Q: What does transition-state theory on HSE06-D3(BJ)//r2SCAN+rVV10 give for the etch step (*Ge)2(*SiH)GeH + HF(g) + H2O(g) → (*Ge)2(*SiH)GeF + H2(g) + H2O(g) (HF replacing H, with H2O as the proton's relay) on Si0.5Ge0.5(100)-(2×1), with one H on each dimer atom (1.22 nm² cell) (remark: r2SCAN+rVV10 missed its lab check on barriers; one random arrangement of the alloy)?
A: The log10 of the rate constant of crossing the barrier in s⁻¹ (from the adsorbed state, 25 °C) is -13.0, the log10 of the rate constant of crossing the barrier in s⁻¹ (from the adsorbed state, 250 °C) is -2.0 and the log10 of the rate constant of crossing the barrier in s⁻¹ (from the adsorbed state, 600 °C) is 3.8.

Q: What does transition-state theory on r2SCAN+rVV10 give for the reaction SiH2* → SiH* + H* (decomposition of an adsorbed fragment; the group's H moves to a surface Si atom that is two bonds from its site) bridging the two atoms of one dimer (Si and Si) on otherwise clean Si(001)-2×1 with one P atom in the nearest like top site not bonded to the site (lateral cell area of 2.36 nm²) (remark: this method missed its lab check on barriers)?
A: The log10 of the rate constant of crossing the barrier in s⁻¹ (400 °C) is 7.4, the log10 of the rate constant of crossing the barrier in s⁻¹ (600 °C) is 8.7, the log10 of the rate constant of crossing the barrier in s⁻¹ (800 °C) is 9.5 and the log10 of the rate constant of crossing the barrier in s⁻¹ (1000 °C) is 10.1.